When orthorhombic InNi2Zr2(100) surface [Cmmm, No. 65] (film thickness 7.8 Å) is calculated with DFT (r2SCAN), the work function is 3.93 eV.
We ran r2SCAN+SOC on tetragonal Al3IrRh2(101) surface [P4/mmm, No. 123] (film thickness 11.3 Å) and found that its work function is 3.94 eV.
We ran hybrid DFT (HSE06) on the (010) surface of Au2GeBi2 [P-1] (6.0 Å film) and found that its work function is 4.34 eV.
We ran DFT-PBEsol on the (100) surface of Hf2AlSi2 [Immm] (3.8 Å film) (remark: doubtful: the cells may differ in a second way, such as a distortion that only some of them made, so their differences needn't come from the stated change) and found that its work function is 4.45 eV.
When the (110) surface of Ti3NbRu4 [P4/mmm] (6.5 Å film) is calculated with DFT-PBEsol, the work function is 4.64 eV.
We ran hybrid DFT (HSE06) on rhombohedral BiTeY2(11-20) surface [R-3m, No. 166] (film thickness 10.9 Å) and found that its work function is 3.13 eV.
We ran DFT (r2SCAN) on hexagonal InSc2Se(11-20) surface [P63/mmc, No. 194] (film thickness 9.1 Å) and found that its work function is 3.05 eV.
When cubic Ru2WZn(110) surface [Fm-3m, No. 225] (film thickness 8.6 Å) is calculated with DFT (r2SCAN), the work function is 4.83 eV.